DFT results

formula & symmetry & method & remark & Hf₂ZrTi₂N₅–Mo₂ZrTi₂N₅ mixing energy (C2/m endmembers as reference) [meV per atom] \\
\hline
HfMoN₅Ti₂Zr & No. 8 & DFT (r2SCAN) & doubtful: the cell and its end members may not have kept one structure & -8.883 \\